Calculated properties

Within r2SCAN+rVV10, monoclinic rubidium protactinium plutonium telluride Rb₂Pa₂PuTe₆ (C2/m) is found to have a Fermi-level DOS projected onto Pa 6d orbitals (per eV per Pa atom) of 0.26, a Fermi-level DOS projected onto Pa 5f orbitals (per eV per Pa atom) of 1.23, a Fermi-level DOS projected onto Pu 6d orbitals (per eV per Pu atom) of 0.14, a Fermi-level DOS projected onto Pu 5f orbitals (per eV per Pu atom) of 2.34, a Fermi-level DOS projected onto Te 5s orbitals (per eV per Te atom) of 0.002 and a Fermi-level DOS projected onto Te 5p orbitals (per eV per Te atom) of 0.020. Within r²SCAN, monoclinic Sr₃Pd₂Al intermetallic (P2₁/c) is found to have a Fermi-level DOS projected onto Sr 4d orbitals (per eV per Sr atom) of 0.52, a Fermi-level DOS projected onto Pd 4d orbitals (per eV per Pd atom) of 0.15 and a Fermi-level DOS projected onto Al 3p orbitals (per eV per Al atom) of 0.91. Within r²SCAN, β-Nb2N (P-31m) is found to have a Fermi-level DOS projected onto Nb 4d orbitals (per eV per Nb atom) of 0.50 and a Fermi-level DOS projected onto N 2p orbitals (per eV per N atom) of 0.042. Within r²SCAN, VMoGaC (P-6m2) is found to have a Fermi-level DOS projected onto V 3d orbitals (per eV per V atom) of 0.85, a Fermi-level DOS projected onto Mo 4d orbitals (per eV per Mo atom) of 0.71, a Fermi-level DOS projected onto Ga 4s orbitals (per eV per Ga atom) of 0.046, a Fermi-level DOS projected onto Ga 4p orbitals (per eV per Ga atom) of 0.11 and a Fermi-level DOS projected onto C 2p orbitals (per eV per C atom) of 0.066. tetragonal Rh₂CuAl₃ intermetallic (P4/mmm) was studied in r²SCAN, where its Fermi-level DOS projected onto Rh 4d orbitals (per eV per Rh atom) equals 0.32, its Fermi-level DOS projected onto Cu 3d orbitals (per eV per Cu atom) equals 0.055 and its Fermi-level DOS projected onto Al 3p orbitals (per eV per Al atom) equals 0.14. tetragonal calcium palladium silicide CaPd₅Si (P4/mmm) was studied in r²SCAN, where its Fermi-level DOS projected onto Ca 3d orbitals (per eV per Ca atom) equals 0.22, its Fermi-level DOS projected onto Pd 4d orbitals (per eV per Pd atom) equals 0.094 and its Fermi-level DOS projected onto Si 3p orbitals (per eV per Si atom) equals 0.24. monoclinic Sr₃Ga₂Al₄ intermetallic (C2/m) was studied in r²SCAN, where its Fermi-level DOS projected onto Sr 4d orbitals (per eV per Sr atom) equals 0.35, its Fermi-level DOS projected onto Ga 4s orbitals (per eV per Ga atom) equals 0.020, its Fermi-level DOS projected onto Ga 4p orbitals (per eV per Ga atom) equals 0.24 and its Fermi-level DOS projected onto Al 3p orbitals (per eV per Al atom) equals 0.33. monoclinic scandium ruthenium silicide Sc₃Ru₂Si₄ (C2/m) was studied in r²SCAN, where its Fermi-level DOS projected onto Sc 3d orbitals (per eV per Sc atom) equals 0.58, its Fermi-level DOS projected onto Ru 4d orbitals (per eV per Ru atom) equals 0.60 and its Fermi-level DOS projected onto Si 3p orbitals (per eV per Si atom) equals 0.24. Within r²SCAN, ScMg16Al12 (I-43m) is found to have a Fermi-level DOS projected onto Sc 3d orbitals (per eV per Sc atom) of 0.83 and a Fermi-level DOS projected onto Al 3p orbitals (per eV per Al atom) of 0.31. hexagonal Th₅Sn₄ intermetallic (P6₃/mcm) was studied in r²SCAN, where its Fermi-level DOS projected onto Th 6d orbitals (per eV per Th atom) equals 0.72, its Fermi-level DOS projected onto Th 5f orbitals (per eV per Th atom) equals 0.22, its Fermi-level DOS projected onto Sn 5s orbitals (per eV per Sn atom) equals 0.011 and its Fermi-level DOS projected onto Sn 5p orbitals (per eV per Sn atom) equals 0.25. orthorhombic TaCoRhCu intermetallic (Pmmm) was studied in r²SCAN, where its Fermi-level DOS projected onto Ta 5d orbitals (per eV per Ta atom) equals 0.21, its Fermi-level DOS projected onto Co 3d orbitals (per eV per Co atom) equals 0.18, its Fermi-level DOS projected onto Rh 4d orbitals (per eV per Rh atom) equals 0.089 and its Fermi-level DOS projected onto Cu 3d orbitals (per eV per Cu atom) equals 0.051. tetragonal lanthanum silver zinc germanide La₂AgZn₄Ge₃ (P-4m2) was studied in r²SCAN, where its Fermi-level DOS projected onto La 5d orbitals (per eV per La atom) equals 0.45, its Fermi-level DOS projected onto La 4f orbitals (per eV per La atom) equals 0.062, its Fermi-level DOS projected onto Ag 4d orbitals (per eV per Ag atom) equals 0.035, its Fermi-level DOS projected onto Zn 3d orbitals (per eV per Zn atom) equals 0.006, its Fermi-level DOS projected onto Ge 4s orbitals (per eV per Ge atom) equals 0.020 and its Fermi-level DOS projected onto Ge 4p orbitals (per eV per Ge atom) equals 0.13. trigonal LaAu₂ZnAl₂ intermetallic (P-3m1) was studied in r²SCAN, where its Fermi-level DOS projected onto La 5d orbitals (per eV per La atom) equals 1.34, its Fermi-level DOS projected onto La 4f orbitals (per eV per La atom) equals 0.078, its Fermi-level DOS projected onto Au 5d orbitals (per eV per Au atom) equals 0.11, its Fermi-level DOS projected onto Zn 3d orbitals (per eV per Zn atom) equals 0.011 and its Fermi-level DOS projected onto Al 3p orbitals (per eV per Al atom) equals 0.45. Within r2SCAN+U, Sr3NiFe2O9 (P-3m1) is found to have a Fermi-level DOS projected onto Sr 4d orbitals (per eV per Sr atom) of 0.013, a Fermi-level DOS projected onto Ni 3d orbitals (per eV per Ni atom) of 0.065, a Fermi-level DOS projected onto Fe 3d orbitals (per eV per Fe atom) of 0.064 and a Fermi-level DOS projected onto O 2p orbitals (per eV per O atom) of 0.34. Within r²SCAN, monoclinic tantalum molybdenum gallium carbide Ta₄Mo₂Ga₃C₃ (C2/c) is found to have a Fermi-level DOS projected onto Ta 5d orbitals (per eV per Ta atom) of 0.48, a Fermi-level DOS projected onto Mo 4d orbitals (per eV per Mo atom) of 1.01, a Fermi-level DOS projected onto Ga 4s orbitals (per eV per Ga atom) of 0.040, a Fermi-level DOS projected onto Ga 4p orbitals (per eV per Ga atom) of 0.14 and a Fermi-level DOS projected onto C 2p orbitals (per eV per C atom) of 0.093. orthorhombic Zr₂PtZn intermetallic (Amm2) was studied in r²SCAN, where its Fermi-level DOS projected onto Zr 4d orbitals (per eV per Zr atom) equals 1.13, its Fermi-level DOS projected onto Pt 5d orbitals (per eV per Pt atom) equals 0.26 and its Fermi-level DOS projected onto Zn 3d orbitals (per eV per Zn atom) equals 0.025. Within r²SCAN, rhombohedral BaNiRhZn intermetallic (R3m) is found to have a Fermi-level DOS projected onto Ba 5d orbitals (per eV per Ba atom) of 0.27, a Fermi-level DOS projected onto Ni 3d orbitals (per eV per Ni atom) of 0.77, a Fermi-level DOS projected onto Rh 4d orbitals (per eV per Rh atom) of 0.65 and a Fermi-level DOS projected onto Zn 3d orbitals (per eV per Zn atom) of 0.013. orthorhombic Ti₅Co₆Al intermetallic (Immm) was studied in r²SCAN, where its Fermi-level DOS projected onto Ti 3d orbitals (per eV per Ti atom) equals 0.61, its Fermi-level DOS projected onto Co 3d orbitals (per eV per Co atom) equals 0.17 and its Fermi-level DOS projected onto Al 3p orbitals (per eV per Al atom) equals 0.22. rhombohedral La₈Co₃ intermetallic (R-3) was studied in r²SCAN, where its Fermi-level DOS projected onto La 5d orbitals (per eV per La atom) equals 0.85, its Fermi-level DOS projected onto La 4f orbitals (per eV per La atom) equals 0.086 and its Fermi-level DOS projected onto Co 3d orbitals (per eV per Co atom) equals 0.42. orthorhombic V₃Ni₂Ir₃ intermetallic (Immm) was studied in r²SCAN, where its Fermi-level DOS projected onto V 3d orbitals (per eV per V atom) equals 1.15, its Fermi-level DOS projected onto Ni 3d orbitals (per eV per Ni atom) equals 0.73 and its Fermi-level DOS projected onto Ir 5d orbitals (per eV per Ir atom) equals 0.47. Within r²SCAN, tetragonal niobium tin germanide Nb₅Sn₂Ge (I4/mcm) is found to have a Fermi-level DOS projected onto Nb 4d orbitals (per eV per Nb atom) of 0.73, a Fermi-level DOS projected onto Sn 5s orbitals (per eV per Sn atom) of 0.014, a Fermi-level DOS projected onto Sn 5p orbitals (per eV per Sn atom) of 0.14, a Fermi-level DOS projected onto Ge 4s orbitals (per eV per Ge atom) of 0.015 and a Fermi-level DOS projected onto Ge 4p orbitals (per eV per Ge atom) of 0.080. Within r²SCAN, orthorhombic BaAu₂Zn intermetallic (Pnma) is found to have a Fermi-level DOS projected onto Ba 5d orbitals (per eV per Ba atom) of 0.62, a Fermi-level DOS projected onto Au 5d orbitals (per eV per Au atom) of 0.047 and a Fermi-level DOS projected onto Zn 3d orbitals (per eV per Zn atom) of 0.006. orthorhombic YAg₂Zn intermetallic (Cmcm) was studied in r²SCAN, where its Fermi-level DOS projected onto Y 4d orbitals (per eV per Y atom) equals 1.26, its Fermi-level DOS projected onto Ag 4d orbitals (per eV per Ag atom) equals 0.052 and its Fermi-level DOS projected onto Zn 3d orbitals (per eV per Zn atom) equals 0.011. monoclinic La₆Sb₃P₂Te (C2/m) was studied in r2SCAN+rVV10, where its Fermi-level DOS projected onto Te 5p orbitals (per eV per Te atom) equals 0.042. Within r²SCAN, fcc Rh is found to have a Fermi-level DOS projected onto Rh 4d orbitals (per eV per Rh atom) of 1.19. Ca4Pd3Ge (Pmm2) was studied in r²SCAN, where its Fermi-level DOS projected onto Ca 3d orbitals (per eV per Ca atom) equals 0.28, its Fermi-level DOS projected onto Pd 4d orbitals (per eV per Pd atom) equals 0.14, its Fermi-level DOS projected onto Ge 4s orbitals (per eV per Ge atom) equals 0.017 and its Fermi-level DOS projected onto Ge 4p orbitals (per eV per Ge atom) equals 1.00. Within r²SCAN, monoclinic yttrium platinum silicide YPtSi₃ (P2/m) is found to have a Fermi-level DOS projected onto Y 4d orbitals (per eV per Y atom) of 0.36, a Fermi-level DOS projected onto Pt 5d orbitals (per eV per Pt atom) of 0.11 and a Fermi-level DOS projected onto Si 3p orbitals (per eV per Si atom) of 0.14. orthorhombic barium palladium silicide BaPd₅Si₂ (Immm) was studied in r²SCAN, where its Fermi-level DOS projected onto Ba 5d orbitals (per eV per Ba atom) equals 0.50, its Fermi-level DOS projected onto Pd 4d orbitals (per eV per Pd atom) equals 0.23 and its Fermi-level DOS projected onto Si 3p orbitals (per eV per Si atom) equals 0.56. monoclinic La₆AsTe₃S₂ (C2/m) was studied in r2SCAN+rVV10, where its Fermi-level DOS projected onto S 3p orbitals (per eV per S atom) equals 0.031. Within r²SCAN, BaMg2Sn2 (I4/mmm) is found to have a Fermi-level DOS projected onto Ba 5d orbitals (per eV per Ba atom) of 0.30, a Fermi-level DOS projected onto Sn 5s orbitals (per eV per Sn atom) of 0.034 and a Fermi-level DOS projected onto Sn 5p orbitals (per eV per Sn atom) of 0.25. Within r²SCAN, orthorhombic titanium chromium germanide Ti₂CrGe₆ (C222) is found to have a Fermi-level DOS projected onto Ti 3d orbitals (per eV per Ti atom) of 0.61, a Fermi-level DOS projected onto Cr 3d orbitals (per eV per Cr atom) of 0.63, a Fermi-level DOS projected onto Ge 4s orbitals (per eV per Ge atom) of 0.025 and a Fermi-level DOS projected onto Ge 4p orbitals (per eV per Ge atom) of 0.12. tetragonal lanthanum copper indium germanide La₂Cu₄InGe₃ (P-4m2) was studied in r²SCAN, where its Fermi-level DOS projected onto La 5d orbitals (per eV per La atom) equals 0.53, its Fermi-level DOS projected onto La 4f orbitals (per eV per La atom) equals 0.086, its Fermi-level DOS projected onto Cu 3d orbitals (per eV per Cu atom) equals 0.13, its Fermi-level DOS projected onto In 5s orbitals (per eV per In atom) equals 0.063, its Fermi-level DOS projected onto In 5p orbitals (per eV per In atom) equals 0.33 and its Fermi-level DOS projected onto Ge 4s orbitals (per eV per Ge atom) equals 0.029.